Computed values

Q: What does r2SCAN give for monoclinic LaMn16Rh15Si16 [Cm, monoclinic]?
A: The formation enthalpy is -0.63 eV atom⁻¹.

Q: What does r²SCAN+rVV10 give for tetragonal rubidium tetraperoxoniobate [I-42m, tetragonal]?
A: The formation enthalpy is -1.58 eV atom⁻¹.

Task: estimate the r²SCAN+rVV10 result for La5RuPb2 [Pbam].
Answer: formation enthalpy -0.65 eV atom⁻¹

Task: estimate the r²SCAN+rVV10 result for triclinic AgHg8Zn3Se12 [P1, triclinic].
Answer: formation enthalpy -0.34 eV atom⁻¹

Q: What does r2SCAN give for orthorhombic Pt2NiGe [Immm, orthorhombic] (no spin)?
A: The formation enthalpy is -0.22 eV atom⁻¹.

Task: estimate the r²SCAN+rVV10 result for CdSnF6 [R-3].
Answer: formation enthalpy -2.68 eV atom⁻¹

Q: What does r2SCAN give for pyrochlore Ce2Nd2O7?
A: The formation enthalpy is -3.62 eV atom⁻¹.

Q: What does r2SCAN give for BaBAsO5 [P3121]?
A: The formation enthalpy is -2.38 eV atom⁻¹.

Task: estimate the r²SCAN+rVV10 result for Mg3ZnS4 [P-43m].
Answer: formation enthalpy -1.46 eV atom⁻¹

Q: What does r²SCAN+U give for monoclinic V2Mo2O11 [C2/c, monoclinic]?
A: The formation enthalpy is -2.01 eV atom⁻¹.

Q: What does r²SCAN+rVV10 give for triclinic Cs3(O2)2 [P-1, triclinic]?
A: The formation enthalpy is -1.12 eV atom⁻¹.

Q: What does r2SCAN give for monoclinic LiMgAlSe3 [P21, monoclinic]?
A: The formation enthalpy is -1.33 eV atom⁻¹.

Q: What does r2SCAN give for orthorhombic BaMg5Ag2 [Immm, orthorhombic]?
A: The formation enthalpy is -0.15 eV atom⁻¹.

Task: estimate the r2SCAN result for tetragonal CaRhSi3 [I4mm, tetragonal].
Answer: formation enthalpy -0.64 eV atom⁻¹

Q: What does r2SCAN give for orthorhombic ZrTa3C4 [Cmmm, orthorhombic]?
A: The formation enthalpy is -0.79 eV atom⁻¹.

Q: What does r2SCAN give for monoclinic La3AlC3 [P21/c, monoclinic]?
A: The formation enthalpy is -0.17 eV atom⁻¹.

Task: estimate the r2SCAN result for orthorhombic CuCd6 [Cmcm, orthorhombic].
Answer: formation enthalpy 0.01 eV atom⁻¹

In the lab, GaTe (C2/m) shows a formation enthalpy of -78 kJ/mol (298 K, calorimetry).
Task: estimate the rev-vdW-DF2 result for β-gallium telluride.
Answer: formation enthalpy -0.32 eV atom⁻¹

Task: estimate the r2SCAN result for Ba8ZrW16O51(TeO3)7 [Cm].
Answer: formation enthalpy -2.36 eV atom⁻¹

Task: estimate the r²SCAN+U result for Na12Co4(CO3)4(PO4)3(SO4) [Cm].
Answer: formation enthalpy -2.02 eV atom⁻¹

Q: What does r2SCAN give for hexagonal Pt2Sn3 [P63/mmc, hexagonal]?
A: The formation enthalpy is -0.51 eV atom⁻¹.

Task: estimate the r2SCAN result for orthorhombic ZrSnO4 [Cmmm, orthorhombic].
Answer: formation enthalpy -2.77 eV atom⁻¹

Task: estimate the r²SCANh result for monoclinic LuBi12Sc11O48 [C2, monoclinic].
Answer: formation enthalpy -2.13 eV atom⁻¹

Task: estimate the r2SCAN result for Tl5PbBi2 [Pbam].
Answer: formation enthalpy -0.03 eV atom⁻¹